Computed values

crystal, symmetry, system, functional, remark, result
clean Ta(110), -, "surface Ta atom (bonded to 10 Ta, and to O and C of the adsorbate; 0.1 Å above the adsorbate-free surface's top heavy atom; one of 5 alike) beside reacted W(CO)6 (split into C5O5W (on Ta) and CO (on Ta)), coverage 0.81 per nm²", r²SCAN on r²SCAN+rVV10 geometries, other products may be lower, "net Bader charge of the tantalum atom in the ground state 0.31 e; Bader charge on Ta in the core-hole state, including the charge of the hole -0.41 e; spread of initial-state Ta 4f7/2 binding-energy shifts over like sites (maximum minus minimum) 0.40 eV"
OsAl, "Pm-3m, no. 221", "vacancy-assisted Ta migration, starting from Ta on Os's site and a vacancy of Os, whose lowest pair has Ta moved to Al's site", r2SCAN, -, tantalum Bader net charge in the minimum-energy state 1.35 e; magnetic moment of Ta in the lowest-energy state 0 μB; relaxation volume in the lowest-energy state 5.0 Å³; shortest Ta-Os distance in the lowest-energy state 2.58 Å; shortest Ta-Al distance in the lowest-energy state 2.76 Å
zirconium diboride, "P6/mmm, no. 191", migration of the Ta interstitial, r2SCAN, -, tantalum Bader net charge in the minimum-energy state 1.09 e; magnetic moment of Ta in the lowest-energy state 0 μB; relaxation volume in the lowest-energy state 31.1 Å³; shortest Ta-B distance in the lowest-energy state 2.03 Å
"bare θ-TaN(0001), ending in Ta", -, "surface Ta atom (bonded to 3 N, and to O of the adsorbate; level with the adsorbate-free surface's top heavy atom) beside reacted MeOH (split into CH3O (on Ta) and H (on Ta)), coverage 1.12 per nm²", r²SCAN on r²SCAN+rVV10 geometries, "the surface is metastable, as it has a lower form; other products may be lower", "net Bader charge of the tantalum atom in the ground state 1.06 e; Bader charge on Ta in the core-hole state, including the charge of the hole 0.45 e"
trinickel silicide, "Pm-3m, no. 221", Ta incorporated on the Ni sublattice (Ta_Ni), r2SCAN, -, Ta Bader charge 1.26 e; local magnetic moment on Ta 0 μB; relaxation volume 10.2 Å³; minimum Ta-Ni distance 2.49 Å; minimum Ta-Si distance 2.64 Å